orthorhombic WMo₃S₆Se₂ [No. 25], Br on the Se site (Br(Se)), substituted fraction x = 1/4 by PBE+D3(BJ) (remark: doubtful) => total spin magnetic moment of the cell 0.092 μB, highest spin magnetic moment among all atomic sites 0.025 μB